Computed values

r2SCAN predicts that Ca2YSbO6 (R-3, No. 148) has a √⟨u_c²⟩ of Ca at 298 K of 0.112 Å, a square root of the mean-square displacement (MSD) of Ca along an axis normal to c at 298 K of 0.081 Å, a √⟨u_c²⟩ of Y at 298 K of 0.066 Å, a square root of the mean-square displacement (MSD) of Y along an axis normal to c at 298 K of 0.062 Å, a √⟨u_c²⟩ of Sb at 298 K of 0.056 Å and a square root of the mean-square displacement (MSD) of Sb along an axis normal to c at 298 K of 0.053 Å.
r2SCAN predicts that MgSiAsP (Cc, No. 9) has a u_rms(Mg) along a at 298 K of 0.105 Å, an rms displacement u_rms of Mg along [010] at T = 298 K of 0.104 Å, a √⟨u_c²⟩ of Mg at 298 K of 0.118 Å, a u_rms(Si) along a at 298 K of 0.087 Å, an rms displacement u_rms of Si along [010] at T = 298 K of 0.086 Å and a √⟨u_c²⟩ of Si at 298 K of 0.085 Å.
r2SCAN gives beta-Al2TiO5 (Cmcm, No. 63) a u_rms(Al) along a at 298 K of 0.056 Å, an rms displacement u_rms of Al along [010] at T = 298 K of 0.058 Å, a √⟨u_c²⟩ of Al at 298 K of 0.067 Å, a u_rms(Ti) along a at 298 K of 0.055 Å, an rms displacement u_rms of Ti along [010] at T = 298 K of 0.057 Å and a √⟨u_c²⟩ of Ti at 298 K of 0.054 Å.
r2SCAN predicts that fingerite (Cu11V6O26) has a u_rms(O) along a at 298 K of 0.097 Å, an rms displacement u_rms of O along [010] at T = 298 K of 0.097 Å and a √⟨u_c²⟩ of O at 298 K of 0.083 Å.
r2SCAN gives Ca3ScRhO6 (R-3c, No. 167) a √⟨u_c²⟩ of Ca at 298 K of 0.078 Å, a square root of the mean-square displacement (MSD) of Ca along an axis normal to c at 298 K of 0.077 Å, a √⟨u_c²⟩ of Sc at 298 K of 0.060 Å, a square root of the mean-square displacement (MSD) of Sc along an axis normal to c at 298 K of 0.066 Å, a √⟨u_c²⟩ of Rh at 298 K of 0.051 Å and a square root of the mean-square displacement (MSD) of Rh along an axis normal to c at 298 K of 0.056 Å.
r2SCAN predicts that wurtz-stannite Cu2ZnSiS4 has a u_rms(Cu) along a at 298 K of 0.119 Å, an rms displacement u_rms of Cu along [010] at T = 298 K of 0.116 Å, a √⟨u_c²⟩ of Cu at 298 K of 0.108 Å, a u_rms(Zn) along a at 298 K of 0.105 Å, an rms displacement u_rms of Zn along [010] at T = 298 K of 0.105 Å and a √⟨u_c²⟩ of Zn at 298 K of 0.101 Å.
r2SCAN predicts that CaAg (Cmcm, No. 63) has a u_rms(Ca) along a at 298 K of 0.123 Å, an rms displacement u_rms of Ca along [010] at T = 298 K of 0.120 Å, a √⟨u_c²⟩ of Ca at 298 K of 0.128 Å, a u_rms(Ag) along a at 298 K of 0.147 Å, an rms displacement u_rms of Ag along [010] at T = 298 K of 0.125 Å and a √⟨u_c²⟩ of Ag at 298 K of 0.113 Å.
r2SCAN gives Sc2O2(SeO3) (P21/c, No. 14) a u_rms(Sc) along a at 298 K of 0.075 Å, an rms displacement u_rms of Sc along [010] at T = 298 K of 0.068 Å, a √⟨u_c²⟩ of Sc at 298 K of 0.067 Å, a u_rms(Se) along a at 298 K of 0.071 Å, an rms displacement u_rms of Se along [010] at T = 298 K of 0.090 Å and a √⟨u_c²⟩ of Se at 298 K of 0.076 Å.
r2SCAN gives MgGa4O7 (C2/c, No. 15) a u_rms(O) along a at 298 K of 0.096 Å, an rms displacement u_rms of O along [010] at T = 298 K of 0.087 Å and a √⟨u_c²⟩ of O at 298 K of 0.088 Å.
r²SCAN+rVV10 predicts that MgGa2Se2S2 (R-3m, No. 166) has a √⟨u_c²⟩ of S at 298 K of 0.099 Å and a square root of the mean-square displacement (MSD) of S along an axis normal to c at 298 K of 0.104 Å.
r2SCAN predicts that BaZnCr2O8 (R-3, No. 148) has a √⟨u_c²⟩ of O at 298 K of 0.115 Å and a square root of the mean-square displacement (MSD) of O along an axis normal to c at 298 K of 0.106 Å.
r²SCAN+U gives gillespite-type CaCrSi4O10 a √⟨u_c²⟩ of O at 298 K of 0.122 Å and a square root of the mean-square displacement (MSD) of O along an axis normal to c at 298 K of 0.113 Å.
r2SCAN predicts that Sr2NBr (R-3m, No. 166) has a √⟨u_c²⟩ of Sr at 298 K of 0.090 Å, a square root of the mean-square displacement (MSD) of Sr along an axis normal to c at 298 K of 0.092 Å, a √⟨u_c²⟩ of N at 298 K of 0.104 Å, a square root of the mean-square displacement (MSD) of N along an axis normal to c at 298 K of 0.096 Å, a √⟨u_c²⟩ of Br at 298 K of 0.102 Å and a square root of the mean-square displacement (MSD) of Br along an axis normal to c at 298 K of 0.114 Å.
r2SCAN predicts that Sr3PbF8 (I4/mmm) has a √⟨u_c²⟩ of Sr at 298 K of 0.086 Å, a square root of the mean-square displacement (MSD) of Sr along an axis normal to c at 298 K of 0.085 Å, a √⟨u_c²⟩ of Pb at 298 K of 0.091 Å, a square root of the mean-square displacement (MSD) of Pb along an axis normal to c at 298 K of 0.089 Å, a √⟨u_c²⟩ of F at 298 K of 0.107 Å and a square root of the mean-square displacement (MSD) of F along an axis normal to c at 298 K of 0.106 Å.
r²SCAN+rVV10 gives Tl2Sc2TeS6 (C2/m, No. 12) a u_rms(Te) along a at 298 K of 0.096 Å, an rms displacement u_rms of Te along [010] at T = 298 K of 0.098 Å, a √⟨u_c²⟩ of Te at 298 K of 0.119 Å, a u_rms(S) along a at 298 K of 0.102 Å, an rms displacement u_rms of S along [010] at T = 298 K of 0.105 Å and a √⟨u_c²⟩ of S at 298 K of 0.119 Å.
r2SCAN gives chlorothionite K2Cu(SO4)Cl2 a u_rms(K) along a at 298 K of 0.141 Å, an rms displacement u_rms of K along [010] at T = 298 K of 0.154 Å, a √⟨u_c²⟩ of K at 298 K of 0.167 Å, a u_rms(Cu) along a at 298 K of 0.127 Å, an rms displacement u_rms of Cu along [010] at T = 298 K of 0.205 Å and a √⟨u_c²⟩ of Cu at 298 K of 0.126 Å.
r2SCAN predicts that KCuZrS3 (Cmcm, No. 63) has a u_rms(K) along a at 298 K of 0.123 Å, an rms displacement u_rms of K along [010] at T = 298 K of 0.127 Å, a √⟨u_c²⟩ of K at 298 K of 0.181 Å, a u_rms(Cu) along a at 298 K of 0.117 Å, an rms displacement u_rms of Cu along [010] at T = 298 K of 0.119 Å and a √⟨u_c²⟩ of Cu at 298 K of 0.098 Å.
r2SCAN predicts that ZrV2Se4 (Cm, No. 8) has a u_rms(Zr) along a at 298 K of 0.081 Å, an rms displacement u_rms of Zr along [010] at T = 298 K of 0.076 Å, a √⟨u_c²⟩ of Zr at 298 K of 0.086 Å, a u_rms(V) along a at 298 K of 0.084 Å, an rms displacement u_rms of V along [010] at T = 298 K of 0.090 Å and a √⟨u_c²⟩ of V at 298 K of 0.085 Å.
r2SCAN predicts that Bi4Ru2O11 (P-1, No. 2) has a u_rms(Bi) along a at 298 K of 0.085 Å, an rms displacement u_rms of Bi along [010] at T = 298 K of 0.083 Å, a √⟨u_c²⟩ of Bi at 298 K of 0.084 Å, a u_rms(Ru) along a at 298 K of 0.061 Å, an rms displacement u_rms of Ru along [010] at T = 298 K of 0.057 Å and a √⟨u_c²⟩ of Ru at 298 K of 0.065 Å.
r²SCAN+U predicts that MgTi2O4 (Imma, No. 74) has a u_rms(O) along a at 298 K of 0.080 Å, an rms displacement u_rms of O along [010] at T = 298 K of 0.079 Å and a √⟨u_c²⟩ of O at 298 K of 0.070 Å.
r2SCAN gives ordered Mg0.75Cd0.25O (Pmn21, No. 31) a u_rms(O) along a at 298 K of 0.081 Å, an rms displacement u_rms of O along [010] at T = 298 K of 0.082 Å and a √⟨u_c²⟩ of O at 298 K of 0.087 Å.
r2SCAN predicts that Ba2Sb2O7 (Imma) has a u_rms(O) along a at 298 K of 0.080 Å, an rms displacement u_rms of O along [010] at T = 298 K of 0.087 Å and a √⟨u_c²⟩ of O at 298 K of 0.084 Å.
r²SCAN+rVV10 gives KHg(CN)2I (Cmcm, No. 63) a u_rms(I) along a at 298 K of 0.139 Å, an rms displacement u_rms of I along [010] at T = 298 K of 0.196 Å and a √⟨u_c²⟩ of I at 298 K of 0.159 Å.
r2SCAN gives SmAsO4 (I41/a, No. 88) a √⟨u_c²⟩ of Sm at 298 K of 0.061 Å, a square root of the mean-square displacement (MSD) of Sm along an axis normal to c at 298 K of 0.065 Å, a √⟨u_c²⟩ of As at 298 K of 0.063 Å, a square root of the mean-square displacement (MSD) of As along an axis normal to c at 298 K of 0.056 Å, a √⟨u_c²⟩ of O at 298 K of 0.080 Å and a square root of the mean-square displacement (MSD) of O along an axis normal to c at 298 K of 0.080 Å.